DFT results

Sr2YAlAg2Se6 (Cm) by r2SCAN meta-GGA (remark: doubtful) -> m_h* (harmonic average over directions) 0.396 m₀